* amorphous Ru50Zr50 with an Zr vacancy, mean across local environments, one per site: PBEsol on r2SCAN geometries (remark: not checked against measurements; a learned potential made the glass; only 1 site gave a value; sites were chosen for an easy hop of the host's atom) vacancy formation energy with μ_Zr = E_bulk(Zr) 3.28 eV